α-cristobalite SiO2(101) with 4.9 single silanols per nm², loss peak (mostly the O-H stretch of hydrogen-bonded OH bonded to Si; the higher in wavenumber of 2 such) in the infrared difference spectrum (after less before, reacting groups only, field normal to the surface, 20 cm-1 line width) of the step Ge-O-H* + HfCl4 → Ge-O-HfCl3* + HCl (earlier: GeCl4 binds at O-H and loses Cl as HCl, then H2O replaces the grafted group's Cl with OH, releasing HCl (three times)), 1.6 nm² cell
functional: r2SCAN+rVV10
remark: such values missed their lab check in r2SCAN+rVV10; the product may have lower forms
harm. freq.: 3620 cm-1

monoclinic HfO2, (Nb_Hf + H_i) complex, in its lowest form at each charge
functional: hybrid DFT (HSE06)
remark: the supercell may bias an open shell's anisotropy; not checked against measurements
lowest of the three principal elastic dipole components, charge -1, Fermi level pinned to the VBM (positive = lattice dilation): -4.5 eV
elastic dipole tensor, middle principal component, q = -1, EF at VBM, positive if the defect expands the lattice: 2.5 eV
largest elastic dipole eigenvalue at charge -1, Fermi energy at the valence-band maximum (positive if the lattice expands): 5.9 eV